At the r²SCAN level, Y2CaSrS4 (space group P2/m) shows an absorption of a small sphere in water (400 to 700 nm) of 19 μm²/μm³ and an absorption of a small sphere in water (700 to 1350 nm) of 33 μm²/μm³.
According to r2SCAN+rVV10, C12H10Br4Hg2N4 (space group P-1) has a calculated least direct gap with spin-orbit coupling of 1.97 eV.
At the r²SCAN level, Al9Ag2Ca3 (space group Immm) shows an elastic constant (C11) of 134 GPa, an elastic constant (C12) of 51.0 GPa, an elastic constant (C13) of 28.2 GPa, an elastic constant (C22) of 119 GPa, an elastic constant (C23) of 32.2 GPa and an elastic constant (C33) of 125 GPa.
According to r2SCAN+U, TbMn2O5 (space group Pbam) (remark: 4f levels left out; 4f moments left out) has a gap slope with pressure of 6.4 meV/GPa, a calculated gap slope with log volume of -1.10 eV, a calculated least direct gap slope with log volume of -1.03 eV, a log moment slope with log volume of 0.29 and a hydrostatic bulk modulus of 172 GPa.
At the r2SCAN+rVV10 level, Ag2RbSbS4 (space group P3221) shows a bulk modulus of 38 GPa.
At the r²SCAN level, Cs3La2YO6 (space group C2/m) shows a hole mass (at 17° from [10−1]) of 1.8 m_e, a hole mass (along b) of 4.0 m_e and a hole mass (at 10° from [101]) of 8.9 m_e.
According to r²SCAN, Y3Au2Ga3 (space group Cmcm) has a plasma frequency of 3.14 eV, a rms Fermi velocity of 4.36 ×10⁵ m/s, a resistivity times mean free path of 23.1 ×10⁻¹⁶ Ω m², a lowest plasma frequency of 2.23 eV, a highest plasma frequency of 4.06 eV and a resistivity times mean free path along best axis of 13.8 ×10⁻¹⁶ Ω m².
According to r2SCAN+U, Ta2CrO5N (space group P21) has a shear modulus of 113 GPa, a Young's modulus of 291 GPa, a Poisson ratio of 0.29, a density of 8.33 g/cm³, a hydrostatic bulk modulus of 225 GPa and a universal anisotropy index of 1.3.